Calculated properties

crystal  space group  case  theory  remark  result
Hf5RuZn4  P4/mmm  Zr substituting for Hf (site 1 of 3), 1 in 20  DFT (PBEsol)  -  substitution energy E_sub -0.17 eV
Sn3CuO4  Amm2  sheet, 1 layer  rVV10  doubtful  E_vac − EF 4.67 eV
RuIrCo4  Amm2  (010) surface, 3.9 Å film  DFT (PBEsol)  -  calculated bandgap 0.00 eV
Pd7AuAl8  Cm  -  PET-OMat-S (machine-learned potential)  -  K0 114 GPa
Cd2Hg2Se3Te  P1  Ga substituting for Hg (next to 2 Se and 2 Te), 1 in 8  r2SCAN meta-GGA  -  substitution energy E_sub -0.23 eV
Ti3Zn2O  P4132  -  r2SCAN meta-GGA  -  lattice parameter a 6.800 Å; density ρ 6.134 g/cc; average nearest-neighbour interatomic distance 2.248 Å; shortest nearest-neighbor distance 2.117 Å
BaCoTaO5  C2/c  neutral Ba vacancy, 32-atom cell  r2SCAN meta-GGA  -  net μ_spin per cell 18 μB; maximum local spin moment 3.040 μB
Pt2Pd4B  Fddd  neutral Vac_Pd center, 28-atom cell  r2SCAN meta-GGA  -  mean radial displacement of the defect's first coordination shell (positive outward) -0.048 Å; largest atomic shift in the host crystal 0.091 Å
InAu2Sb  P4/mmm  (110) surface, 11.2 Å film  r2SCAN+SOC  -  near-Fermi-level density of states (DOS, window half-width ≈ 0.2 eV) 0.379 states/eV per atom
Nb2MnFe2Al  Cmcm  -  HSE06 hybrid DFT  doubtful  formation energy from the elements 0.02 eV/atom
ordered In0.5Al0.5Bi  I-42d  (110) surface, 7.0 Å film  rev-vdW-DF2  doubtful: it includes the strain energy of another functional's geometry  surface energy γ 0.44 J m-2
1T-ZrTe2  -  Ba_Zr center, 1 in 9  rVV10  -  near-Fermi-level density of states (DOS, window half-width ≈ 0.4 eV) 0.365 states/eV per atom